According to r²SCAN, M-Nb2O5 (space group I4/mmm, No. 139) (uniaxially strained by -2% along [110]) has a calculated energy band gap of 1.72 eV. As measured, unstrained Nb2O5 (phase not stated) has a band gap of 3.4 eV (approximate).
At the optB88-vdW level, Cd2Mg3S3Se2 (space group Imm2) (+0.8% biaxial strain in the (010) plane) (remark: doubtful) shows a directionally averaged hole effective mass (harmonic mean) of 0.510 m₀.
According to v2-sregTM, Sr2FeTaO6 (space group P4/mmm, No. 123) (biaxial ε∥ = +3%, (001) plane) has a magnetic moment of 0.45 Bohr magnetons per atom.
According to SCAN, HfCoNiSi2 (space group Cccm, No. 66) has a DOS near EF (about ±0.2 eV) of 0.504 states/eV per atom.